Relaxed structures from a DFT study of these cases:
- an O vacancy with added F near the interface of orthorhombic HfO2(100) on amorphous SiO2
- an O vacancy near the interface of orthorhombic HfO2(100) on amorphous SiO2

They can include metastable forms and reference structures, such as a clean host or a free molecule. Learned potentials proposed many of the starting structures, and made any amorphous part.

A periodic cell (FHf50O174Si37, charge -1), relaxed in r2SCAN:
262
Lattice="11.2608 0 0 0.0512 11.2991 0 0 0 25.829" pbc="T T T"
O 11.15 10.21 0.027
O 6.698 1.07 0.128
O 2.88 6.012 0.118
O 4.952 7.626 0.181
O 7.245 8.857 0.223
O 9.266 1.905 0.273
O 0.352 6.776 0.294
O 4.852 4.137 0.382
O 2.435 10.908 0.364
Hf 2.381 1.825 0.941
Hf 9.081 4.113 0.925
Hf 1.1 4.976 0.972
Hf 3.543 9.288 1.056
Hf 11.234 8.572 1.196
Hf 6.798 10.68 1.248
Hf 5.859 2.789 1.33
Hf 4.61 5.865 1.269
Hf 10.41 0.61 1.427
Hf 8.18 7.384 1.37
O 8.742 10.719 1.726
O 4.205 1.603 1.773
O 10.868 3.676 1.817
O 6.558 6.17 1.83
O 1.853 8.417 1.849
O 0.937 1.069 2.426
O 7.657 3.32 2.388
O 1.994 3.365 2.429
O 5.285 10.05 2.368
O 8.861 5.579 2.535
O 9.854 7.901 2.537
O 3.158 5.544 2.593
O 4.158 7.85 2.593
O 6.442 1.011 2.706
O 10.962 10.189 2.662
O 0.696 6.106 2.896
O 7.439 8.663 2.924
O 5.274 4.021 2.988
O 3.004 10.652 2.995
O 9.754 1.629 3.095
Hf 4.577 0.49 3.594
Hf 0.241 2.822 3.614
Hf 7.053 5.095 3.597
Hf 2.416 7.308 3.589
Hf 9.199 9.659 3.711
Hf 5.602 8.584 3.941
Hf 7.903 1.821 3.997
Hf 3.385 4.011 3.956
Hf 10.263 6.282 3.995
Hf 1.252 10.813 3.962
O 3.445 1.92 4.423
O 5.822 6.526 4.42
O 1.165 8.725 4.427
O 10.29 4.221 4.485
O 8.067 11.096 4.498
O 0.499 1.254 4.985
O 7.265 3.58 5.023
O 2.732 5.751 5.037
O 9.521 8.063 5.024
O 5.042 10.3 5.008
O 1.668 3.495 5.223
O 8.433 5.825 5.159
O 3.81 8.037 5.151
O 10.629 10.347 5.23
O 6.141 1.32 5.293
O 4.642 4.212 5.642
O 7.022 8.855 5.579
O 9.105 2.055 5.734
O 0.169 6.495 5.689
O 2.454 10.982 5.701
Hf 4.579 6.239 6.116
Hf 11.281 8.61 6.217
Hf 2.321 1.721 6.282
Hf 9.053 4.11 6.274
Hf 6.791 10.872 6.254
Hf 10.287 0.659 6.574
Hf 5.868 2.917 6.644
Hf 1.372 5.111 6.607
Hf 8.031 7.412 6.574
Hf 3.602 9.57 6.715
O 6.447 5.963 6.997
O 1.849 8.447 7.047
O 4.142 1.847 7.127
O 10.892 3.956 7.105
F 5.176 7.953 7.116
O 8.602 10.833 7.158
O 0.762 1.225 7.539
O 3.164 5.834 7.632
O 9.82 7.968 7.605
O 5.359 10.327 7.637
O 7.632 3.454 7.713
O 8.748 5.696 7.815
O 10.972 10.214 7.773
O 6.495 1.226 7.941
O 2.015 3.471 7.937
O 2.971 11.112 8.234
O 0.657 6.176 8.29
O 7.461 8.543 8.329
O 9.73 1.776 8.413
O 5.218 3.973 8.421
O 3.683 8.69 8.657
Hf 4.707 0.725 8.895
Hf 0.179 2.952 8.887
Hf 6.871 5.252 8.889
Hf 2.259 7.381 8.887
Hf 9.14 9.745 8.853
Hf 1.182 10.873 9.091
Hf 10.1 6.471 9.168
Hf 7.898 1.969 9.314
Hf 3.436 4.125 9.391
Hf 5.602 8.713 9.358
O 1.077 8.804 9.608
O 5.593 6.629 9.665
O 10.271 4.392 9.796
O 8.198 11.256 9.942
O 0.663 1.321 10.046
O 3.541 2.05 10
O 9.528 8.209 10.228
O 5.131 10.565 10.225
O 2.758 5.943 10.296
O 10.625 10.443 10.322
O 7.272 3.76 10.376
O 8.353 6.016 10.374
O 6.178 1.538 10.62
O 1.604 3.625 10.605
O 11.281 6.629 10.968
O 6.982 8.983 10.998
O 2.197 10.883 11.027
O 9.114 2.247 11.108
O 4.653 4.329 11.081
O 4.227 8.329 11.107
Hf 9.014 4.301 11.434
Hf 0.085 8.734 11.412
Hf 2.166 1.62 11.452
Hf 4.473 6.441 11.636
Hf 6.68 10.976 11.637
Hf 9.898 0.463 11.661
Hf 1.185 5.317 11.835
Hf 8.168 7.573 11.863
Hf 5.933 3.077 12.079
O 6.423 6.295 12.218
O 1.785 8.351 12.271
Hf 3.271 9.682 12.32
O 10.824 3.996 12.465
O 0.277 1.498 12.558
O 8.404 11.105 12.592
O 2.913 5.831 12.826
O 3.419 0.832 12.912
O 8.854 5.775 12.947
O 9.863 8.199 12.868
O 10.936 10.348 12.917
O 6.029 1.28 13.099
O 5.206 10.313 13.102
O 1.915 3.252 13.215
O 7.59 3.719 13.193
Si 0.292 2.884 13.36
O 4.527 3.389 13.559
O 4.656 7.34 13.611
O 7.319 8.142 13.644
Si 6.194 7.024 13.747
Si 4.777 0.475 13.766
O 0.748 5.834 13.792
Si 10.301 9.303 13.997
Si 8.014 5.028 14.135
Si 2.231 6.114 14.342
O 2.749 9.832 14.272
Si 3.155 3.497 14.354
O 6.702 5.802 14.72
O 11.034 2.709 14.831
O 0.297 8.77 14.84
O 9.159 9.635 15.097
O 2.866 4.86 15.158
Si 1.87 8.909 15.23
O 2.431 7.392 15.281
O 4.746 0.663 15.393
O 2.833 2.325 15.437
O 8.972 4.87 15.428
O 0.382 0.307 15.942
Si 11.057 1.791 16.153
Si 4.071 1.816 16.34
O 9.504 7.355 16.39
O 5.021 3.142 16.507
O 9.502 1.608 16.552
Si 9.168 8.942 16.571
Si 9.483 5.768 16.689
O 1.766 9.518 16.757
Si 0.529 10.484 17.135
O 10.891 5.108 17.152
O 0.587 2.657 17.267
O 7.474 3.08 17.276
O 7.732 9.122 17.355
O 10.373 9.694 17.38
Si 6.009 3.575 17.708
Si 8.693 2.193 17.813
O 3.64 1.4 17.857
O 8.589 5.551 18.002
Si 11.11 3.817 18.119
O 6.054 5.148 18.117
O 0.755 0.066 18.473
O 8.094 0.952 18.641
O 9.729 3.122 18.66
Si 7.048 8.888 18.829
Si 7.323 5.792 18.937
O 5.551 2.734 19.012
O 5.438 9.033 19.127
O 7.304 7.36 19.243
Si 4.234 1.851 19.317
O 0.746 4.246 19.368
O 1.295 6.864 19.653
O 7.767 9.922 19.841
Si 8.415 0.067 19.946
Si 0.321 10.931 19.95
O 0.588 9.355 19.978
O 4.688 0.535 20.111
O 10.03 11.194 20.148
O 3.295 2.671 20.376
O 7.484 5.043 20.358
Si 1.194 5.408 20.363
O 3.089 8.704 20.4
Si 1.551 8.211 20.523
Si 4.697 8.771 20.567
O 2.66 5.116 20.944
O 1.016 0.455 21.102
O 7.903 0.878 21.217
O 5.102 4.353 21.174
O 5.217 7.419 21.292
Si 3.592 3.908 21.423
Si 6.608 4.619 21.647
O 0.183 5.507 21.628
Si 4.684 0.172 21.694
O 5.098 9.907 21.659
O 1.031 7.945 22.039
O 7.247 3.265 22.23
O 3.26 0.391 22.359
Si 7.215 1.671 22.403
Si 1.695 0.663 22.538
O 5.711 1.098 22.531
O 6.533 5.775 22.783
Si 0.444 6.618 22.788
Si 5.481 7.011 22.843
O 3.412 3.665 23.02
O 1.418 2.148 23.12
O 4.098 6.666 23.586
O 10.349 6.759 23.643
O 1.206 10.886 23.633
O 8.077 1.39 23.747
O 6.174 8.221 23.691
O 1.624 6.215 23.795
Si 2.533 2.848 24.12
Si 2.836 6.948 24.603
O 3.318 1.72 24.941
O 2.677 8.479 25.09
Si 7.895 1.915 25.242
Si 10.151 6.43 25.236
Si 5.867 8.677 25.196
Si 1.127 11.058 25.223
O 1.885 3.571 25.479
O 10.648 4.787 25.492
O 7.406 3.417 25.584
O 5.187 10.097 25.583
O 0.571 1.229 25.732
O 8.598 5.883 25.766
O 9.644 7.975 25.821

A periodic cell (FHf50O174Si37, net moment 1 μB), relaxed in r2SCAN:
262
Lattice="11.2608 0 0 0.0512 11.2991 0 0 0 25.829" pbc="T T T"
O 9.599 8.018 0.025
O 6.656 1.128 0.071
O 2.843 6.042 0.135
O 11.117 10.243 0.063
O 4.888 7.65 0.183
O 9.23 1.908 0.309
O 0.301 6.808 0.339
O 7.176 8.85 0.341
O 4.814 4.15 0.388
O 2.405 10.935 0.366
Hf 2.367 1.849 0.939
Hf 9.064 4.14 0.934
Hf 1.069 4.989 0.932
Hf 3.49 9.302 1.013
Hf 11.176 8.611 1.242
Hf 6.764 10.764 1.21
Hf 5.838 2.798 1.313
Hf 4.58 5.881 1.26
Hf 8.168 7.394 1.432
Hf 10.363 0.595 1.463
O 4.197 1.568 1.761
O 10.86 3.734 1.834
O 6.519 6.199 1.838
O 8.678 10.688 1.752
O 1.801 8.476 1.88
O 0.926 1.07 2.442
O 2.002 3.383 2.423
O 7.633 3.355 2.376
O 5.319 10.028 2.361
O 3.168 5.555 2.618
O 8.839 5.587 2.558
O 4.079 7.865 2.557
O 9.822 7.924 2.584
O 6.439 1.049 2.672
O 10.905 10.211 2.741
O 0.703 6.129 2.916
O 5.266 3.943 3.008
O 3.026 10.658 3.036
O 9.758 1.688 3.088
O 7.435 8.494 3.236
Hf 4.597 0.511 3.587
Hf 0.264 2.836 3.587
Hf 6.999 5.093 3.608
Hf 2.363 7.292 3.598
Hf 5.486 8.487 3.853
Hf 9.135 9.62 3.897
Hf 7.913 1.882 3.972
Hf 3.42 4.064 3.991
Hf 10.265 6.245 3.997
Hf 1.247 10.815 3.958
O 5.591 6.356 4.321
O 3.461 1.952 4.421
O 10.282 4.202 4.513
O 1.205 8.746 4.483
O 8.06 11.231 4.453
O 0.507 1.266 5.005
O 9.669 7.938 5.043
O 5.204 10.26 4.996
O 7.262 3.592 5.057
O 2.748 5.798 5.093
O 3.795 8.084 5.149
O 6.079 1.388 5.248
O 1.663 3.527 5.199
O 8.382 5.82 5.171
O 10.646 10.322 5.311
O 4.603 4.225 5.734
O 0.225 6.459 5.719
O 2.508 11.037 5.689
O 9.12 2.04 5.759
F 6.163 8.048 5.903
O 8.005 9.365 5.893
Hf 2.329 1.789 6.239
Hf 4.588 6.347 6.217
Hf 9.075 4.08 6.274
Hf 0.091 8.564 6.261
Hf 6.812 11.04 6.263
Hf 10.367 0.666 6.588
Hf 1.398 5.094 6.642
Hf 8.102 7.36 6.607
Hf 3.673 9.634 6.585
Hf 5.839 2.938 6.657
O 6.405 5.982 7.091
O 1.935 8.534 7.13
O 4.131 1.718 7.163
O 10.909 3.935 7.158
O 8.631 10.919 7.236
O 0.873 1.121 7.57
O 5.449 10.213 7.606
O 7.653 3.423 7.731
O 3.187 5.643 7.67
O 9.891 7.925 7.651
O 8.782 5.684 7.803
O 4.288 7.944 7.816
O 10.989 10.179 7.814
O 6.521 1.182 7.913
O 2.012 3.366 7.912
O 0.794 6.225 8.342
O 9.769 1.723 8.423
O 7.504 8.446 8.351
O 3.101 10.757 8.359
O 5.253 3.874 8.464
Hf 2.526 7.393 8.847
Hf 4.742 0.647 8.926
Hf 0.209 2.87 8.924
Hf 6.936 5.181 8.908
Hf 9.215 9.671 8.876
Hf 1.241 10.766 9.118
Hf 10.204 6.392 9.172
Hf 7.929 1.919 9.33
Hf 3.426 4.021 9.334
Hf 5.692 8.663 9.271
O 1.218 8.711 9.64
O 5.672 6.558 9.664
O 10.288 4.32 9.807
O 8.235 11.195 9.917
O 3.525 1.934 9.966
O 0.645 1.202 10.082
O 2.73 5.812 10.241
O 9.579 8.131 10.227
O 5.153 10.431 10.216
O 10.677 10.328 10.337
O 7.289 3.689 10.408
O 8.399 5.945 10.374
O 3.883 8.166 10.504
O 6.171 1.444 10.577
O 1.607 3.521 10.599
O 11.275 6.532 11.014
O 6.977 8.906 10.951
O 9.133 2.187 11.132
O 4.638 4.281 11.052
O 2.259 10.793 11.097
Hf 4.456 6.378 11.419
Hf 0.154 8.629 11.423
Hf 2.182 1.535 11.483
Hf 9.028 4.256 11.475
Hf 6.726 10.918 11.627
Hf 9.982 0.402 11.655
Hf 1.253 5.248 11.836
Hf 8.224 7.528 11.826
Hf 5.908 3.034 12.084
O 6.376 6.327 12.134
O 1.844 8.193 12.283
Hf 3.361 9.469 12.283
O 10.834 3.973 12.489
O 8.462 11.021 12.544
O 0.306 1.468 12.597
O 3.031 5.78 12.817
O 3.488 0.977 12.92
O 9.891 8.151 12.865
O 10.997 10.281 12.912
O 8.778 5.777 12.963
O 5.196 10.335 13.048
O 6.105 1.247 13.089
O 4.621 7.713 13.142
O 1.921 3.265 13.229
O 7.476 3.771 13.204
Si 0.307 2.863 13.392
O 7.296 8.227 13.535
O 4.56 3.39 13.575
Si 6.101 7.19 13.551
Si 4.807 0.494 13.745
O 0.819 5.827 13.761
Si 10.339 9.251 13.996
Si 7.817 5.121 14.122
O 2.74 9.839 14.156
Si 2.3 6.097 14.306
Si 3.178 3.483 14.363
O 6.476 5.966 14.594
O 0.343 8.688 14.815
O 11.028 2.69 14.854
O 9.206 9.601 15.098
O 2.904 4.856 15.161
O 2.576 7.413 15.176
Si 1.916 8.898 15.162
O 4.771 0.66 15.373
O 2.846 2.312 15.44
O 8.707 4.96 15.457
O 0.405 0.291 15.947
Si 11.05 1.76 16.175
Si 4.091 1.804 16.337
O 9.496 7.345 16.413
O 5.022 3.142 16.502
O 9.494 1.557 16.566
Si 9.205 8.938 16.593
Si 9.401 5.759 16.695
O 1.838 9.51 16.681
O 10.798 5.009 17.036
Si 0.601 10.455 17.122
O 0.567 2.621 17.303
O 7.468 3.075 17.251
O 7.778 9.153 17.386
O 10.449 9.659 17.37
Si 6.012 3.577 17.705
Si 8.659 2.162 17.806
O 3.671 1.374 17.851
Si 11.05 3.799 18.1
O 6.069 5.152 18.106
O 8.612 5.557 18.076
O 0.926 11.293 18.473
O 8.007 0.945 18.631
O 9.689 3.085 18.663
Si 7.065 8.909 18.852
O 5.549 2.746 19.012
Si 7.311 5.801 18.963
O 5.453 9.071 19.149
O 7.284 7.372 19.242
Si 4.239 1.85 19.316
O 0.655 4.31 19.337
O 1.26 6.893 19.666
Si 8.416 0.086 19.933
O 7.799 9.922 19.878
Si 0.336 10.942 19.936
O 10.049 11.282 20.01
O 4.694 0.55 20.135
O 0.535 9.361 20.06
O 3.276 2.674 20.352
O 7.449 5.067 20.388
Si 1.132 5.433 20.361
O 3.078 8.718 20.383
Si 1.541 8.227 20.549
Si 4.686 8.788 20.575
O 2.594 5.103 20.931
O 0.996 0.471 21.108
O 7.947 0.893 21.225
O 5.057 4.383 21.153
O 5.208 7.439 21.31
Si 3.553 3.913 21.4
O 0.134 5.537 21.639
Si 4.673 0.18 21.716
Si 6.557 4.626 21.657
O 5.061 9.911 21.688
O 1.072 7.938 22.079
O 7.192 3.266 22.225
O 3.246 0.424 22.374
Si 7.222 1.674 22.399
Si 1.674 0.678 22.544
O 5.733 1.068 22.552
O 6.476 5.763 22.812
Si 0.42 6.632 22.807
Si 5.459 7.026 22.861
O 3.39 3.673 23.002
O 1.389 2.162 23.126
O 4.056 6.711 23.589
O 1.176 10.912 23.65
O 8.105 1.43 23.74
O 10.33 6.814 23.667
O 6.186 8.204 23.735
O 1.579 6.198 23.833
Si 2.511 2.867 24.108
Si 2.793 6.964 24.606
O 3.299 1.75 24.946
O 2.615 8.495 25.099
Si 7.892 1.96 25.226
Si 5.848 8.682 25.226
Si 1.084 11.093 25.237
Si 10.118 6.479 25.256
O 1.858 3.596 25.462
O 10.615 4.82 25.482
O 7.41 3.462 25.575
O 5.168 10.114 25.56
O 0.536 1.258 25.766
O 8.577 5.926 25.813

A periodic cell (FHf50O174Si37, net moment 1 μB), relaxed in r2SCAN:
262
Lattice="11.2608 0 0 0.0512 11.2991 0 0 0 25.829" pbc="T T T"
O 9.619 7.998 0.018
O 6.669 1.097 0.112
O 2.857 6.024 0.145
O 11.131 10.221 0.064
O 4.918 7.634 0.198
O 9.242 1.9 0.32
O 0.319 6.795 0.337
O 7.206 8.859 0.28
O 4.805 4.117 0.409
O 2.415 10.919 0.386
Hf 9.071 4.129 0.934
Hf 1.076 4.98 0.942
Hf 2.374 1.836 0.951
Hf 3.511 9.297 1.045
Hf 6.773 10.723 1.241
Hf 5.846 2.781 1.34
Hf 4.596 5.86 1.264
Hf 11.19 8.595 1.252
Hf 8.165 7.381 1.392
Hf 10.373 0.58 1.478
O 4.2 1.562 1.783
O 10.868 3.73 1.841
O 6.543 6.138 1.814
O 8.687 10.693 1.776
O 1.824 8.449 1.884
O 7.646 3.343 2.388
O 2.011 3.378 2.437
O 5.305 10.044 2.393
O 0.93 1.07 2.451
O 8.855 5.577 2.549
O 3.197 5.561 2.638
O 4.126 7.877 2.601
O 9.813 7.908 2.571
O 6.446 1.036 2.716
O 10.918 10.194 2.738
O 0.716 6.121 2.917
O 5.275 3.95 3.026
O 7.394 8.517 3.045
O 9.767 1.692 3.095
O 3.012 10.659 3.053
Hf 4.593 0.494 3.608
Hf 0.259 2.83 3.595
Hf 7.02 5.091 3.603
Hf 2.387 7.299 3.606
Hf 5.531 8.5 3.919
Hf 9.076 9.574 3.889
Hf 7.924 1.887 3.993
Hf 3.422 4.049 3.998
Hf 10.278 6.246 3.987
Hf 1.229 10.805 3.97
O 5.674 6.409 4.359
O 3.478 1.946 4.455
O 10.287 4.21 4.522
O 1.195 8.739 4.486
O 8.146 11.257 4.507
O 0.506 1.256 5.01
O 9.689 7.938 5.035
O 5.159 10.26 5.032
O 7.261 3.593 5.064
O 2.754 5.774 5.094
O 1.66 3.513 5.213
O 8.385 5.836 5.165
O 3.742 8.066 5.158
O 6.127 1.337 5.306
O 10.624 10.312 5.325
O 7.742 9.185 5.563
O 4.619 4.221 5.735
O 0.23 6.456 5.719
O 2.495 11.022 5.716
O 9.143 2.076 5.775
F 5.907 8.034 6.119
Hf 2.314 1.769 6.246
Hf 4.568 6.329 6.227
Hf 6.901 10.939 6.248
Hf 9.069 4.109 6.278
Hf 0.076 8.566 6.252
Hf 8.035 7.419 6.544
Hf 10.321 0.655 6.594
Hf 1.387 5.087 6.631
Hf 3.676 9.617 6.597
Hf 5.844 2.906 6.658
O 6.408 5.963 7.085
O 4.112 1.732 7.203
O 10.902 3.96 7.176
O 1.909 8.542 7.152
O 8.642 10.971 7.297
O 0.841 1.127 7.579
O 9.826 7.954 7.626
O 7.646 3.42 7.728
O 3.163 5.642 7.673
O 5.447 10.223 7.671
O 8.778 5.683 7.816
O 10.997 10.163 7.829
O 2.002 3.367 7.926
O 4.223 7.959 7.894
O 6.491 1.189 7.966
O 0.762 6.252 8.334
O 7.478 8.52 8.318
O 3.09 10.775 8.36
O 9.772 1.773 8.47
O 5.253 3.897 8.466
Hf 2.473 7.39 8.845
Hf 9.192 9.716 8.833
Hf 4.727 0.644 8.929
Hf 0.195 2.897 8.926
Hf 6.934 5.189 8.886
Hf 1.232 10.81 9.099
Hf 10.176 6.423 9.156
Hf 7.916 1.918 9.31
Hf 3.429 4.025 9.316
Hf 5.672 8.685 9.269
O 5.687 6.599 9.667
O 1.244 8.748 9.706
O 10.333 4.376 9.859
O 3.537 1.953 9.99
O 8.233 11.209 9.995
O 0.644 1.234 10.092
O 2.734 5.808 10.231
O 9.577 8.159 10.229
O 5.031 10.425 10.348
O 10.663 10.365 10.336
O 7.289 3.692 10.397
O 8.399 5.96 10.375
O 3.848 8.168 10.543
O 6.169 1.438 10.605
O 1.614 3.523 10.612
O 0.087 6.621 11.015
O 6.96 8.935 10.95
O 2.256 10.842 11.048
O 4.649 4.296 11.055
O 9.115 2.207 11.159
Hf 4.465 6.372 11.418
Hf 0.097 8.706 11.405
Hf 2.173 1.567 11.478
Hf 9.017 4.266 11.476
Hf 6.766 10.943 11.649
Hf 9.953 0.434 11.66
Hf 1.22 5.233 11.803
Hf 8.2 7.533 11.807
Hf 5.915 3.037 12.06
O 6.385 6.318 12.135
Hf 3.536 9.609 12.078
O 1.905 8.373 12.359
O 10.821 3.973 12.5
O 0.286 1.465 12.609
O 8.469 11.045 12.614
O 2.988 5.811 12.773
O 9.858 8.168 12.845
O 3.491 0.884 12.901
O 10.982 10.279 12.916
O 8.78 5.787 12.962
O 6.117 1.26 13.106
O 4.629 7.709 13.129
O 5.233 10.328 13.118
O 1.906 3.242 13.235
O 7.467 3.781 13.2
Si 0.285 2.859 13.402
O 4.53 3.347 13.548
O 7.295 8.228 13.53
Si 6.101 7.189 13.551
O 0.8 5.831 13.742
Si 4.827 0.51 13.759
O 2.591 9.769 13.948
Si 10.29 9.254 13.989
Si 7.82 5.127 14.12
Si 2.285 6.087 14.274
Si 3.165 3.468 14.355
O 6.479 5.97 14.598
O 0.284 8.637 14.795
O 11.002 2.701 14.866
O 2.909 4.858 15.126
O 2.564 7.405 15.143
Si 1.857 8.855 15.082
O 9.186 9.608 15.112
O 4.755 0.669 15.385
O 2.832 2.313 15.448
O 8.71 4.957 15.453
O 0.384 0.307 15.939
Si 11.02 1.768 16.184
Si 4.08 1.82 16.349
O 9.497 7.341 16.409
O 5.006 3.162 16.501
O 9.468 1.555 16.586
Si 9.221 8.933 16.604
O 1.872 9.555 16.557
Si 9.397 5.756 16.695
O 10.794 5.008 17.044
Si 0.631 10.459 17.09
O 7.452 3.092 17.25
O 0.544 2.612 17.317
O 10.499 9.634 17.346
O 7.81 9.155 17.416
Si 5.997 3.6 17.706
Si 8.634 2.177 17.821
O 3.662 1.384 17.857
Si 11.039 3.8 18.113
O 6.06 5.175 18.109
O 8.601 5.563 18.071
O 1.002 11.241 18.459
O 7.966 0.977 18.66
O 9.671 3.099 18.672
Si 7.084 8.913 18.879
O 5.533 2.767 19.009
Si 7.31 5.807 18.972
O 5.468 9.063 19.153
Si 4.237 1.856 19.322
O 0.659 4.301 19.341
O 7.309 7.377 19.275
O 1.265 6.883 19.661
O 10.021 0.005 19.899
Si 8.435 0.102 19.933
O 7.81 9.939 19.898
Si 0.355 10.925 19.913
O 4.712 0.551 20.121
O 0.514 9.341 20.063
O 3.272 2.664 20.363
O 7.446 5.05 20.384
Si 1.147 5.425 20.363
O 3.072 8.723 20.357
Si 1.54 8.219 20.544
Si 4.68 8.78 20.569
O 2.615 5.098 20.921
O 0.988 0.441 21.111
O 5.066 4.351 21.179
O 8.031 0.889 21.26
O 5.184 7.425 21.305
Si 3.554 3.902 21.414
O 0.155 5.525 21.643
Si 4.683 0.177 21.703
Si 6.569 4.612 21.667
O 5.053 9.905 21.677
O 1.089 7.927 22.076
O 7.219 3.257 22.232
O 3.255 0.436 22.353
Si 7.253 1.663 22.41
Si 1.68 0.662 22.544
O 5.762 1.053 22.524
O 6.488 5.766 22.803
Si 0.439 6.621 22.811
Si 5.453 7.017 22.858
O 3.375 3.664 23.012
O 1.384 2.145 23.124
O 4.066 6.68 23.601
O 10.345 6.798 23.662
O 6.16 8.214 23.717
O 1.205 10.894 23.657
O 8.101 1.411 23.767
O 1.595 6.192 23.838
Si 2.502 2.848 24.117
Si 2.808 6.952 24.621
O 3.291 1.726 24.946
O 2.644 8.483 25.111
Si 5.847 8.68 25.218
Si 1.1 11.074 25.247
Si 7.892 1.935 25.256
Si 10.135 6.46 25.252
O 1.861 3.578 25.473
O 10.633 4.804 25.485
O 7.401 3.437 25.595
O 5.16 10.102 25.585
O 0.546 1.238 25.772
O 8.589 5.9 25.781
